Simulation summary

Q: What does r²SCAN give for BaSn$_3$Te$_4$ in Cmmm (at the lattice parameters of BaPb$_3$Te$_4$)?
A: The avg. NN distance r$_{NN}$ is 3.281 Å and the average nearest-neighbor distance at the 6-coordinate Sn site is 3.302 Å.

Q: What does r²SCAN give for CuNbO$_3$ in C2/m (biaxially strained by +3% in the (100) plane, cell otherwise fixed)?
A: The avg. NN distance r$_{NN}$ is 1.865 Å, the distance from oxygen to the closest atom in its first coordination shell is 1.799 Å and the longest O bond length in the first coordination shell is 2.088 Å.

Q: What does r²SCAN give for wurtzite InSb in P63mc (+1.5% shear strain between [0001] and [1-100])?
A: The avg. NN distance r$_{NN}$ is 2.833 Å, the distance from antimony to the closest atom in its first coordination shell is 2.833 Å and the longest Sb bond length in the first coordination shell is 2.846 Å.

Q: What does HSE give for Tl$_2$SiSe$_3$ in P$\bar{1}$ (biaxially strained by -2.4% in the (001) plane, cell otherwise fixed)?
A: The avg. NN distance r$_{NN}$ is 2.543 Å, the distance from silicon to the closest atom in its first coordination shell is 2.230 Å and the longest Si bond length in the first coordination shell is 2.318 Å.

Task: estimate the r²SCAN result for HfZnAl$_2$ in I4/mmm (at the lattice parameters of TaZnAl$_2$).
Answer: avg. NN distance r$_{NN}$ 2.694 Å and average nearest-neighbor distance at the 12-coordinate Hf site 2.813 Å

Q: What does r²SCAN give for GaAl$_3$P$_2$Bi$_2$ in R3m (biaxially strained by +1.5% in the (0001) plane, cell otherwise fixed)?
A: The avg. NN distance r$_{NN}$ is 2.507 Å, the distance from gallium to the closest atom in its first coordination shell is 2.535 Å and the longest Ga bond length in the first coordination shell is 2.749 Å.

Task: estimate the r²SCAN result for MgP$_2$ in Pna2$_1$ (at the lattice parameters of HgP$_2$).
Answer: avg. NN distance r$_{NN}$ 2.293 Å and average nearest-neighbor distance at the 4-coordinate Mg site 2.573 Å

Task: estimate the r²SCAN result for V$_4$CN in C2/m (at the lattice parameters of Ta$_4$CN).
Answer: avg. NN distance r$_{NN}$ 2.074 Å and average nearest-neighbor distance at the 3-coordinate V site 2.081 Å

Q: What does GGA-PBEsol give for CaAgO$_2$ in P4/mmm (at the lattice parameters of SrAgO$_2$)?
A: The avg. NN distance r$_{NN}$ is 2.230 Å and the average nearest-neighbor distance at the 8-coordinate Ca site is 2.671 Å.

Q: What does r²SCAN give for CdI2-type PdTe$_2$ (+2% [11$\bar{2}$0] uniaxial strain, lateral dimensions fixed)?
A: The avg. NN distance r$_{NN}$ is 2.729 Å, the distance from tellurium to the closest atom in its first coordination shell is 2.729 Å and the longest Te bond length in the first coordination shell is 2.731 Å.

Task: estimate the r²SCAN result for LaTi$_2$Ga$_2$ in I4/mmm (at the lattice parameters of LaSc$_2$Ga$_2$).
Answer: avg. NN distance r$_{NN}$ 2.897 Å and average nearest-neighbor distance at the 8-coordinate Ti site 2.969 Å

Task: estimate the r²SCAN result for Ba$_2$MgS$_2$Br$_2$ in I4/mmm (biaxially strained by +2% in the (100) plane, cell otherwise fixed).
Answer: avg. NN distance r$_{NN}$ 2.858 Å, distance from magnesium to the closest atom in its first coordination shell 2.483 Å and longest Mg bond length in the first coordination shell 2.533 Å

Q: What does GGA-PBEsol give for cubic TiS$_2$ (shear strain of +2.25% between the [110] and [001] directions)?
A: The avg. NN distance r$_{NN}$ is 2.403 Å, the distance from titanium to the closest atom in its first coordination shell is 2.399 Å and the longest Ti bond length in the first coordination shell is 2.412 Å.

Task: estimate the r²SCAN result for orthorhombic LaYO$_3$ (biaxially strained by +2.4% in the (001) plane, cell otherwise fixed).
Answer: avg. NN distance r$_{NN}$ 2.305 Å, distance from yttrium to the closest atom in its first coordination shell 2.266 Å and longest Y bond length in the first coordination shell 2.346 Å

Task: estimate the GGA-PBEsol result for ordered Ta$_{0.5}$Nb$_{0.5}$Ni in P4/mmm (at the lattice parameters of TaNbRu$_2$).
Answer: avg. NN distance r$_{NN}$ 2.686 Å and average nearest-neighbor distance at the 13-coordinate Ni site 2.852 Å

Task: estimate the r²SCAN result for B2 RuAl (-3.6% [001] uniaxial strain, lateral dimensions fixed).
Answer: avg. NN distance r$_{NN}$ 2.552 Å, distance from ruthenium to the closest atom in its first coordination shell 2.552 Å and longest Ru bond length in the first coordination shell 2.552 Å